Calculated properties

At the PET-OMat-S (machine-learned potential) level, NiRhAl2 (Fm-3m) shows a formation energy from the elements of -0.8 eV/atom.
At the r2SCAN level, Sc2FePd (P4/mmm) shows a formation energy from the elements of -0.4 eV/atom.
At the PET-MAD-S 1.6 (machine-learned potential) level, Ta5W3 (Cmmm) shows a formation energy from the elements of -0.1 eV/atom.
At the HSE06 level, Hf5Se (C2/m) shows a formation energy from the elements of -0.2 eV/atom.
According to HSE06, CaPdGa2Ge (I4mm) (remark: doubtful: it includes the strain energy of another functional's geometry) has a formation energy from the elements of -0.7 eV/atom.
According to PBEsol, RbNaMgSe2 (I-4m2) has a formation energy from the elements of -1.1 eV/atom.
According to r2SCAN+SOC, C16 Al2Cu has a formation energy from the elements of -0.2 eV/atom. Experiment gives it a formation enthalpy of -40.2 kJ/mol, or -0.139 eV/atom (θ).
According to RPA@r2SCAN, Ta3Ga (P4/mmm) has a formation energy from the elements of -0.2 eV/atom.
At the LDA level, TaNbRu3 (Cmcm) shows a formation energy from the elements of -0.1 eV/atom.
At the r2SCAN+SOC level, Rb3K2AgBi2 (R-3m) shows a formation energy from the elements of -0.5 eV/atom.
At the LDA level, Ba2RuAgC (P4/mmm) shows a formation energy from the elements of 0.1 eV/atom.
At the MACE-MPA-0+D3(BJ) (machine-learned potential) level, Ba3MgCd2O6 (C2) shows a formation energy from the elements of -2.2 eV/atom.
At the optB88-vdW level, AuGaSe2 (I-42d) shows a formation energy from the elements of -0.3 eV/atom.
At the PET-MAD-S 1.6 (machine-learned potential) level, Nb5In (P4/mmm) shows a formation energy from the elements of 0.0 eV/atom.
At the rMS-RPBEl level, Ba4In2AlGaO10 (Imm2) shows a formation energy from the elements of -2.3 eV/atom.
At the PBEsol level, In2SSe2 (Cm) shows a formation energy from the elements of -0.5 eV/atom.
At the HSE06 level, Na4Au2PBi (Amm2) shows a formation energy from the elements of -0.4 eV/atom.
According to MS2, CdAlAsSe (R3m) (remark: doubtful: it includes the strain energy of another functional's geometry) has a formation energy from the elements of -0.6 eV/atom.
At the r2SCAN+rVV10 level, SnGe2Sb2Te6 (R3m) shows a formation energy from the elements of -0.1 eV/atom.
At the r2SCAN level, Ta3Mo3Al2C4 (P3m1) shows a formation energy from the elements of -0.3 eV/atom.
At the r2SCAN level, PtCu2In (P4/mmm) shows a formation energy from the elements of -0.2 eV/atom.
According to PET-MAD-S 1.6+D3(BJ) (machine-learned potential), SrGa2S4 (I422) has a formation energy from the elements of -1.4 eV/atom.
At the r2SCAN+D3(BJ) level, AuGaSeS (C2) shows a formation energy from the elements of -0.4 eV/atom.
According to rVV10, Ge4Se3S (Pm) has a formation energy from the elements of -0.3 eV/atom.
At the SevenNet-0 (machine-learned potential) level, TiPt2Cu (I4/mmm) shows a formation energy from the elements of -0.8 eV/atom.
According to PBEsol+D3, LiSb3O4I2 (Amm2) has a formation energy from the elements of -1.4 eV/atom.
According to r2SCAN, Sr2Bi2O2Te3 (C2/m) has a formation energy from the elements of -1.5 eV/atom.
According to HSE06, Hg4S3Te (Amm2) has a formation energy from the elements of -0.2 eV/atom.
At the HSE06 level, CsKPdO2 (C2/m) shows a formation energy from the elements of -1.0 eV/atom.
According to r2SCAN, Ag3TaSSe3 (R3m) has a formation energy from the elements of -0.5 eV/atom.
At the vdW-DF2 level, Hg5S4Te (R3m) shows a formation energy from the elements of 0.0 eV/atom.
At the SevenNet-0 (machine-learned potential) level, MoNbW2C2 (Pm) shows a formation energy from the elements of -0.3 eV/atom.